First-principles data

[ωB97M-V without VV10//ωB97X-D3(BJ)] gaseous GaMe2(O2CH), name: (formato)dimethylgallium (remark: not checked against measurements): mean static electronic polarizability = 10.4 Å³
[ωB97M-V without VV10//ωB97X-D3(BJ)] gaseous SiCl2(NMe3), name: dichloro(trimethylamine)silicon (remark: not checked against measurements): mean static electronic polarizability = 15.9 Å³
[ωB97M-V without VV10//ωB97X-D3(BJ)] gaseous Mg(OMe), name: methoxomagnesium (remark: not checked against measurements): mean static electronic polarizability = 10.1 Å³
[ωB97M-V without VV10//ωB97X-D3(BJ)] gaseous Mo(CO)(N2), name: carbonyl(dinitrogen)molybdenum (remark: not checked against measurements; a ground state's spin is unsure): mean static electronic polarizability = 16.5 Å³
[ωB97M-V without VV10//ωB97X-D3(BJ)] gaseous Al(OMe)3, name: trimethoxoaluminium (remark: not checked against measurements): mean static electronic polarizability = 10.8 Å³
[ωB97M-V without VV10//ωB97X-D3(BJ)] gaseous CuCp(OH), name: (cyclopentadienyl)(hydroxo)copper (remark: not checked against measurements): mean static electronic polarizability = 13.4 Å³
[ωB97M-V without VV10//ωB97X-D3(BJ)] gaseous RuI2, name: ruthenium diiodide (remark: not checked against measurements): mean static electronic polarizability = 17.8 Å³
[ωB97M-V without VV10//ωB97X-D3(BJ)] gaseous InF3, name: indium trifluoride (remark: not checked against measurements): mean static electronic polarizability = 4.49 Å³
[ωB97M-V without VV10//ωB97X-D3(BJ)] gaseous WF4(OH), name: tetrafluoro(hydroxo)tungsten (remark: not checked against measurements): mean static electronic polarizability = 6.86 Å³
[ωB97M-V without VV10//ωB97X-D3(BJ)] gaseous Si(OMe)3(OAc), name: (acetato)trimethoxysilane (remark: not checked against measurements): mean static electronic polarizability = 15.0 Å³
[ωB97M-V without VV10//ωB97X-D3(BJ)] gaseous TeOCl, name: chlorooxotellurium (remark: not checked against measurements): mean static electronic polarizability = 8.32 Å³
[ωB97M-V without VV10//ωB97X-D3(BJ)] gaseous Rh(MeCp)(C2H4)2, name: bis(ethylene)(methylcyclopentadienyl)rhodium (remark: not checked against measurements): mean static electronic polarizability = 22.1 Å³
[ωB97M-V without VV10//ωB97X-D3(BJ)] gaseous V(NH2), name: amidovanadium (remark: not checked against measurements): mean static electronic polarizability = 13.6 Å³
[ωB97M-V without VV10//ωB97X-D3(BJ)] gaseous SeO2Br2, name: dibromodioxoselenium (remark: not checked against measurements): mean static electronic polarizability = 12.3 Å³
[ωB97M-V without VV10//ωB97X-D3(BJ)] gaseous CoH(CO)4, name: tetracarbonylhydridocobalt (remark: not checked against measurements): mean static electronic polarizability = 13.0 Å³
[ωB97M-V without VV10//ωB97X-D3(BJ)] gaseous PH2(vinyl), name: vinylphosphine (remark: not checked against measurements): mean static electronic polarizability = 8.07 Å³
[ωB97M-V without VV10//ωB97X-D3(BJ)] gaseous LaBr2(NH2), name: amidodibromolanthanum (remark: not checked against measurements): mean static electronic polarizability = 15.0 Å³
[ωB97M-V without VV10//ωB97X-D3(BJ)] gaseous SnHCl2, name: dichlorohydridotin (remark: not checked against measurements): mean static electronic polarizability = 10.5 Å³
[ωB97M-V without VV10//ωB97X-D3(BJ)] gaseous Fe(PF3)2, name: bis(trifluorophosphine)iron (remark: not checked against measurements): mean static electronic polarizability = 12.0 Å³
[ωB97M-V without VV10//ωB97X-D3(BJ)] gaseous As(NMe2)2, name: bis(dimethylamido)arsenic (remark: not checked against measurements): mean static electronic polarizability = 16.0 Å³
[ωB97M-V without VV10//ωB97X-D3(BJ)] gaseous TeS, name: tellurium monosulfide (remark: not checked against measurements): mean static electronic polarizability = 9.21 Å³
[ωB97M-V without VV10//ωB97X-D3(BJ)] gaseous AlMe2(Me-amd), name: (N,N'-dimethylacetamidinato)dimethylaluminium (remark: not checked against measurements): mean static electronic polarizability = 17.3 Å³
[ωB97M-V without VV10//ωB97X-D3(BJ)] gaseous AlBr3(NCMe), name: (acetonitrile)tribromoaluminium (remark: not checked against measurements): mean static electronic polarizability = 17.7 Å³
[ωB97M-V without VV10//ωB97X-D3(BJ)] gaseous MgF, name: magnesium monofluoride (remark: not checked against measurements): mean static electronic polarizability = 7.19 Å³
[ωB97M-V without VV10//ωB97X-D3(BJ)] gaseous W(C2H4)(CO)5, name: pentacarbonyl(ethylene)tungsten (remark: not checked against measurements): mean static electronic polarizability = 22.9 Å³
[ωB97M-V without VV10//ωB97X-D3(BJ)] gaseous PtCl2(CO)2, name: dicarbonyldichloroplatinum (remark: not checked against measurements): mean static electronic polarizability = 13.9 Å³
[ωB97M-V without VV10//ωB97X-D3(BJ)] gaseous GaCl2(NEtMe), name: dichloro(ethylmethylamido)gallium (remark: not checked against measurements): mean static electronic polarizability = 15.2 Å³
[ωB97M-V without VV10//ωB97X-D3(BJ)] gaseous OsF4, name: osmium tetrafluoride (remark: not checked against measurements; a ground state's spin is unsure): mean static electronic polarizability = 6.02 Å³
[ωB97M-V without VV10//ωB97X-D3(BJ)] gaseous HfCl3(OEt), name: trichloro(ethoxo)hafnium (remark: not checked against measurements): mean static electronic polarizability = 16.4 Å³
[ωB97M-V without VV10//ωB97X-D3(BJ)] gaseous LaS, name: lanthanum monosulfide (remark: not checked against measurements): mean static electronic polarizability = 35.7 Å³
[ωB97M-V without VV10//ωB97X-D3(BJ)] gaseous SFBr, name: bromofluorosulfur (remark: not checked against measurements): mean static electronic polarizability = 6.68 Å³
[ωB97M-V without VV10//ωB97X-D3(BJ)] gaseous TaCl4(dmae), name: tetrachloro(2-dimethylaminoethoxo)tantalum (remark: not checked against measurements): mean static electronic polarizability = 23.8 Å³